At the transition-state theory on HSE06-D3(BJ)//r2SCAN+rVV10 level, the reaction Si-H* + Hf(NEtMe)4 → Si-Hf(NEtMe)3* + HNEtMe (ligand exchange on a hydrogen-ended surface) on H-ended Si(111), one H bonded to each top-layer Si atom (1.15 nm² surface cell) (remark: not checked against measurements; crowded by its periodic images; the products lie above the transition state) shows a log10 of the rate constant of crossing the barrier in s⁻¹ (from the adsorbed state, 100 °C) of 4.9, a log10 of the rate constant of crossing the barrier in s⁻¹ (from the adsorbed state, 200 °C) of 6.6, a log10 of the rate constant of crossing the barrier in s⁻¹ (from the adsorbed state, 300 °C) of 7.7 and a log10 of the rate constant of crossing the barrier in s⁻¹ (from the adsorbed state, 400 °C) of 8.5.